Calculated properties

formula; symmetry; system; theory; result
beta-Ga2Se3(010) slab; -; film thickness 5.8 Å; DFT-PBEsol; electron affinity χ 4.15 eV
Ti2AlN; P6_3/mmc; Sn atom occupying a Ti lattice site, 1 out of 16; DFT-r2SCAN; substitution energy 4.42 eV
Al6P2As3Sb(010) slab; Cm; film thickness 18.2 Å; DFT-r2SCAN; electron affinity χ 3.68 eV
PdZn3; P-6m2; neutral Pd vacancy, simulation box of 36 atoms; DFT-r2SCAN; "average nearest-neighbor outward relaxation at the defect site -0.063 Å; max. displacement of host atoms 0.092 Å"